First-principles data

Compound	Case	Theory	Remark	Result
CoSi2(110) with a mixed Co/Si surface termination, covered by an acac adlayer	1.21 nm² cell, acac: acetylacetonate	optB88-vdW//rev-vdW-DF2	not checked against measurements; the surface itself rearranges; at best metastable in rev-vdW-DF2; a forced packing, past saturation	adsorbate formation energy, averaged over all adsorbates at 5.8/nm², with respect to CH4(g), H2O(g) and H2(g) 5.21 eV
CN adlayer on the Mo(110) surface	1.12 nm² surface supercell	optB88-vdW//rev-vdW-DF2	-	adsorbate formation energy, averaged over all adsorbates at 6.2/nm², with respect to CH4(g), NH3(g) and H2(g) 0.74 eV; adsorbate formation energy, averaged over all adsorbates at 7.1/nm², with respect to CH4(g), NH3(g) and H2(g) 0.80 eV
atomic carbon overlayer on the iridium (111) surface	1.03 nm² surface supercell	optB88-vdW//rev-vdW-DF2	a forced packing, past saturation	E_form per adsorbate (mean, 15.5 nm⁻², reference states CH4(g), H2(g)) 3.27 eV
(100) facet of δ-Ni2Si (b < a < c setting), Ni-terminated, with adsorbed SiH3	1.05 nm² surface supercell	RPBE//rev-vdW-DF2	not checked against measurements	E_form per adsorbate (mean, 7.6 nm⁻², reference states SiH4(g), H2(g)) -0.12 eV
an adlayer of atomic C on Ru(10-15)	1.35 nm² cell	RPBE//rev-vdW-DF2	the surface itself rearranges; may be far too high, as forms that rebuild the surface were set aside	E_form per adsorbate (mean, 14.0 nm⁻², reference states CH4(g), H2(g)) 2.30 eV
N(CH3)2 adlayer on Mo/Si-terminated t-MoSi2(110)	1.25 nm² surface supercell	r2SCAN+rVV10//rev-vdW-DF2	not checked against measurements	adsorbate formation energy, averaged over all adsorbates at 0.8/nm², with respect to CH4(g), NH3(g) and H2(g) 1.37 eV; adsorbate formation energy, averaged over all adsorbates at 1.6/nm², with respect to CH4(g), NH3(g) and H2(g) 1.43 eV; adsorbate formation energy, averaged over all adsorbates at 2.4/nm², with respect to CH4(g), NH3(g) and H2(g) 1.41 eV; adsorbate formation energy, averaged over all adsorbates at 3.2/nm², with respect to CH4(g), NH3(g) and H2(g) 1.44 eV; adsorbate formation energy, averaged over all adsorbates at 4.0/nm², with respect to CH4(g), NH3(g) and H2(g) 1.52 eV; adsorbate formation energy, averaged over all adsorbates at 4.8/nm², with respect to CH4(g), NH3(g) and H2(g) 1.65 eV
Si-terminated NbSi2(10-12) with an adlayer of SiCl	1.53 nm² surface supercell	r2SCAN+rVV10//rev-vdW-DF2	not checked against measurements; the surface itself rearranges	adsorbate formation energy, averaged over all adsorbates at 5.2/nm², with respect to SiH4(g), HCl(g) and H2(g) -1.60 eV; adsorbate formation energy, averaged over all adsorbates at 6.5/nm², with respect to SiH4(g), HCl(g) and H2(g) -1.46 eV; adsorbate formation energy, averaged over all adsorbates at 10.4/nm², with respect to SiH4(g), HCl(g) and H2(g) -1.04 eV
adlayer of iPr-amd on Al-terminated θ-CuAl2(001)	1.83 nm² cell, iPr-amd: N,N'-diisopropylacetamidinate	RPBE//rev-vdW-DF2	not checked against measurements; the surface itself rearranges; at best metastable in rev-vdW-DF2; may be far too high, as forms that rebuild the surface were set aside	adsorbate formation energy, averaged over all adsorbates at 2.7/nm², with respect to CH4(g), NH3(g) and H2(g) 10.71 eV
OH(ads) layer on ScSi(010) (Sc/Si-term., c < a < b)	1.16 nm² surface supercell	optB88-vdW//rev-vdW-DF2	not checked against measurements	E_form per adsorbate (mean, 0.9 nm⁻², reference states H2O(g), H2(g)) -1.93 eV; E_form per adsorbate (mean, 3.4 nm⁻², reference states H2O(g), H2(g)) -1.98 eV
HCOO adlayer on the Pt(111) surface	1.29 nm² surface supercell	r2SCAN+rVV10//rev-vdW-DF2	may be too high, as it was run without spin	adsorbate formation energy, averaged over all adsorbates at 0.8/nm², with respect to H2O(g), CH4(g) and H2(g) 1.74 eV; adsorbate formation energy, averaged over all adsorbates at 2.3/nm², with respect to H2O(g), CH4(g) and H2(g) 1.70 eV; adsorbate formation energy, averaged over all adsorbates at 3.9/nm², with respect to H2O(g), CH4(g) and H2(g) 1.71 eV; adsorbate formation energy, averaged over all adsorbates at 4.7/nm², with respect to H2O(g), CH4(g) and H2(g) 1.70 eV; adsorbate formation energy, averaged over all adsorbates at 6.2/nm², with respect to H2O(g), CH4(g) and H2(g) 1.71 eV; adsorbate formation energy, averaged over all adsorbates at 7.0/nm², with respect to H2O(g), CH4(g) and H2(g) 1.71 eV
an adlayer of Cp on Al/Sc-terminated Al3Sc(111)	2.03 nm² cell	RPBE//rev-vdW-DF2	not checked against measurements	E_form per adsorbate (mean, 0.5 nm⁻², reference states CH4(g), H2(g)) 5.85 eV; E_form per adsorbate (mean, 1.0 nm⁻², reference states CH4(g), H2(g)) 5.90 eV; E_form per adsorbate (mean, 1.5 nm⁻², reference states CH4(g), H2(g)) 5.96 eV; E_form per adsorbate (mean, 2.0 nm⁻², reference states CH4(g), H2(g)) 6.04 eV; E_form per adsorbate (mean, 2.5 nm⁻², reference states CH4(g), H2(g)) 6.14 eV
atomic I adlayer on Al-terminated Al3Ti(110)	1.4 nm² surface supercell	optB88-vdW//rev-vdW-DF2	not checked against measurements; the surface itself rearranges	E_f per adsorbate at 8.6 nm⁻² (average, referenced to I2(g)) -1.22 eV
Si-terminated Mo5Si3(110) with an adlayer of SiCl	1.01 nm² surface supercell	r2SCAN+rVV10//rev-vdW-DF2	not checked against measurements	adsorbate formation energy, averaged over all adsorbates at 1.0/nm², with respect to SiH4(g), HCl(g) and H2(g) -1.48 eV; adsorbate formation energy, averaged over all adsorbates at 2.0/nm², with respect to SiH4(g), HCl(g) and H2(g) -1.48 eV; adsorbate formation energy, averaged over all adsorbates at 3.0/nm², with respect to SiH4(g), HCl(g) and H2(g) -1.48 eV; adsorbate formation energy, averaged over all adsorbates at 4.0/nm², with respect to SiH4(g), HCl(g) and H2(g) -1.41 eV; adsorbate formation energy, averaged over all adsorbates at 6.0/nm², with respect to SiH4(g), HCl(g) and H2(g) -1.42 eV; adsorbate formation energy, averaged over all adsorbates at 7.0/nm², with respect to SiH4(g), HCl(g) and H2(g) -1.34 eV
atomic N adlayer on Al-terminated NiAl(100)	1.0 nm² surface supercell	rev-vdW-DF2	not checked against measurements; the surface itself rearranges	E_f per adsorbate at 12.1 nm⁻² (average, referenced to N2(g)) -1.51 eV; E_f per adsorbate at 13.1 nm⁻² (average, referenced to N2(g)) -1.36 eV
SiF adlayer on the W(110) surface	1.14 nm² surface supercell	RPBE//rev-vdW-DF2	the program warned about an electronic state	adsorbate formation energy, averaged over all adsorbates at 13.2/nm², with respect to HF(g), SiH4(g) and H2(g) -1.56 eV
Si-terminated Mo3Si(110) with an adlayer of SiH	1.35 nm² surface supercell	rev-vdW-DF2	not checked against measurements	E_form per adsorbate (mean, 0.7 nm⁻², reference states SiH4(g), H2(g)) -0.68 eV; E_form per adsorbate (mean, 3.0 nm⁻², reference states SiH4(g), H2(g)) -0.81 eV; E_form per adsorbate (mean, 5.9 nm⁻², reference states SiH4(g), H2(g)) -0.66 eV; E_form per adsorbate (mean, 8.9 nm⁻², reference states SiH4(g), H2(g)) -0.49 eV; E_form per adsorbate (mean, 11.8 nm⁻², reference states SiH4(g), H2(g)) -0.41 eV; E_form per adsorbate (mean, 13.3 nm⁻², reference states SiH4(g), H2(g)) -0.32 eV
atomic I adlayer on Al-terminated Ni2Al3(10-11)	1.21 nm² surface supercell	optB88-vdW//rev-vdW-DF2	not checked against measurements	E_f per adsorbate at 5.8 nm⁻² (average, referenced to I2(g)) -1.95 eV; E_f per adsorbate at 6.6 nm⁻² (average, referenced to I2(g)) -1.81 eV; E_f per adsorbate at 7.4 nm⁻² (average, referenced to I2(g)) -1.73 eV
Si-terminated TaSi2(10-12) with an adlayer of NH	1.53 nm² surface supercell	RPBE//rev-vdW-DF2	not checked against measurements; the surface itself rearranges	E_form per adsorbate (mean, 17.7 nm⁻², reference states NH3(g), H2(g)) 0.30 eV
CH3C-covered Ru/Si-terminated RuSi(110) in the CsCl structure	0.97 nm² surface supercell	RPBE//rev-vdW-DF2	not checked against measurements	E_form per adsorbate (mean, 1.0 nm⁻², reference states CH4(g), H2(g)) 2.69 eV; E_form per adsorbate (mean, 2.1 nm⁻², reference states CH4(g), H2(g)) 2.69 eV; E_form per adsorbate (mean, 3.1 nm⁻², reference states CH4(g), H2(g)) 2.74 eV; E_form per adsorbate (mean, 6.2 nm⁻², reference states CH4(g), H2(g)) 2.81 eV; E_form per adsorbate (mean, 7.2 nm⁻², reference states CH4(g), H2(g)) 2.87 eV; E_form per adsorbate (mean, 8.2 nm⁻², reference states CH4(g), H2(g)) 3.04 eV
SiF overlayer on NiSi(010) (mixed Ni/Si termination, b < a < c)	1.16 nm² surface supercell	RPBE//rev-vdW-DF2	not checked against measurements	adsorbate formation energy, averaged over all adsorbates at 0.9/nm², with respect to HF(g), SiH4(g) and H2(g) -1.69 eV; adsorbate formation energy, averaged over all adsorbates at 6.9/nm², with respect to HF(g), SiH4(g) and H2(g) -1.72 eV; adsorbate formation energy, averaged over all adsorbates at 8.7/nm², with respect to HF(g), SiH4(g) and H2(g) -1.39 eV; adsorbate formation energy, averaged over all adsorbates at 10.4/nm², with respect to HF(g), SiH4(g) and H2(g) -1.15 eV; adsorbate formation energy, averaged over all adsorbates at 12.1/nm², with respect to HF(g), SiH4(g) and H2(g) -0.97 eV; adsorbate formation energy, averaged over all adsorbates at 13.0/nm², with respect to HF(g), SiH4(g) and H2(g) -0.81 eV
adlayer of atomic Si on Si-terminated PtSi(011) (axes b < a < c)	1.58 nm² surface supercell	RPBE//rev-vdW-DF2	not checked against measurements; the surface itself rearranges; lies above a mixture of thinner and denser layers in rev-vdW-DF2	E_form per adsorbate (mean, 7.6 nm⁻², reference states SiH4(g), H2(g)) 0.13 eV
an adlayer of atomic C on Si-terminated tetragonal WSi2(112)	1.24 nm² cell	rev-vdW-DF2	not checked against measurements	E_form per adsorbate (mean, 0.8 nm⁻², reference states CH4(g), H2(g)) 2.14 eV
an adlayer of atomic B on Rh(211)	1.07 nm² cell	r2SCAN+rVV10//rev-vdW-DF2	the surface itself rearranges; lies above a mixture of thinner and denser layers in rev-vdW-DF2; the slab's lower magnetic state isn't used	E_form per adsorbate (mean, 5.6 nm⁻², reference states BH3(g), H2(g)) -2.08 eV; E_form per adsorbate (mean, 11.2 nm⁻², reference states BH3(g), H2(g)) -1.89 eV
CH3CH(CH3)O overlayer on Ti5Si3(0001) with both Si and Ti exposed	1.44 nm² surface supercell	r2SCAN+rVV10//rev-vdW-DF2	not checked against measurements; run without spin, with rev-vdW-DF2's change with spin added; the program warned about an electronic state	adsorbate formation energy, averaged over all adsorbates at 0.7/nm², with respect to CH4(g), H2O(g) and H2(g) -0.61 eV; adsorbate formation energy, averaged over all adsorbates at 1.4/nm², with respect to CH4(g), H2O(g) and H2(g) -0.58 eV; adsorbate formation energy, averaged over all adsorbates at 2.8/nm², with respect to CH4(g), H2O(g) and H2(g) -0.20 eV; adsorbate formation energy, averaged over all adsorbates at 3.5/nm², with respect to CH4(g), H2O(g) and H2(g) 0.02 eV; adsorbate formation energy, averaged over all adsorbates at 4.2/nm², with respect to CH4(g), H2O(g) and H2(g) 0.20 eV; adsorbate formation energy, averaged over all adsorbates at 4.9/nm², with respect to CH4(g), H2O(g) and H2(g) 0.40 eV
Al-terminated Al3Ta(110) with an adlayer of N(CH3)2	1.4 nm² surface supercell	RPBE//rev-vdW-DF2	not checked against measurements	adsorbate formation energy, averaged over all adsorbates at 5.7/nm², with respect to CH4(g), NH3(g) and H2(g) 2.68 eV
an adlayer of atomic Mo on Mo/N-terminated β-Mo2N(001)	1.08 nm² cell	r2SCAN+rVV10//rev-vdW-DF2	not checked against measurements	E_form per adsorbate (mean, 0.9 nm⁻², μ_Mo = bulk Mo) 2.27 eV
atomic oxygen overlayer on the cobalt (0001) surface	0.85 nm² surface supercell	optB88-vdW//rev-vdW-DF2	not checked against measurements	E_f per adsorbate at 15.3 nm⁻² (average, referenced to O2(g)) -2.04 eV; E_f per adsorbate at 16.5 nm⁻² (average, referenced to O2(g)) -1.97 eV; E_f per adsorbate at 18.8 nm⁻² (average, referenced to O2(g)) -1.81 eV
adsorbed OH on Si-terminated IrSi(011), with lattice axes ordered b < a < c	1.57 nm² surface supercell	r2SCAN+rVV10//rev-vdW-DF2	not checked against measurements; the surface itself rearranges; at best metastable in rev-vdW-DF2; lies above a mixture of thinner and denser layers in rev-vdW-DF2; may be far too high, as forms that rebuild the surface were set aside	E_form per adsorbate (mean, 7.6 nm⁻², reference states H2O(g), H2(g)) -0.99 eV
Si-terminated NiSi2(111) with an adlayer of CH2CHCH2	1.15 nm² surface supercell	rev-vdW-DF2	not checked against measurements; the surface itself rearranges	E_form per adsorbate (mean, 2.6 nm⁻², reference states CH4(g), H2(g)) 2.37 eV; E_form per adsorbate (mean, 3.5 nm⁻², reference states CH4(g), H2(g)) 2.40 eV; E_form per adsorbate (mean, 4.3 nm⁻², reference states CH4(g), H2(g)) 2.50 eV; E_form per adsorbate (mean, 5.2 nm⁻², reference states CH4(g), H2(g)) 2.60 eV
adlayer of atomic I on Al-terminated γ-TiAl(110)	1.37 nm² surface supercell	rev-vdW-DF2	not checked against measurements; the surface itself rearranges	E_f per adsorbate at 4.4 nm⁻² (average, referenced to I2(g)) -1.49 eV; E_f per adsorbate at 5.1 nm⁻² (average, referenced to I2(g)) -1.48 eV; E_f per adsorbate at 6.6 nm⁻² (average, referenced to I2(g)) -1.49 eV; E_f per adsorbate at 7.3 nm⁻² (average, referenced to I2(g)) -1.42 eV
an adlayer of Me-amd on Al/Rh-terminated RhAl(110)	1.01 nm² cell, Me-amd: N,N'-dimethylacetamidinate	rev-vdW-DF2	not checked against measurements	adsorbate formation energy, averaged over all adsorbates at 1.0/nm², with respect to CH4(g), NH3(g) and H2(g) 3.16 eV; adsorbate formation energy, averaged over all adsorbates at 2.0/nm², with respect to CH4(g), NH3(g) and H2(g) 3.20 eV; adsorbate formation energy, averaged over all adsorbates at 3.0/nm², with respect to CH4(g), NH3(g) and H2(g) 3.29 eV; adsorbate formation energy, averaged over all adsorbates at 4.0/nm², with respect to CH4(g), NH3(g) and H2(g) 3.51 eV
adlayer of TiCp on Si-terminated C49-TiSi2(021) (axes a < c < b)	1.9 nm² surface supercell	r2SCAN+rVV10//rev-vdW-DF2	not checked against measurements; a forced packing, past saturation; the program warned about an electronic state	E_f per adsorbate at 4.7 nm⁻² (average, referenced to Ti(s), CH4(g) and H2(g)) 4.70 eV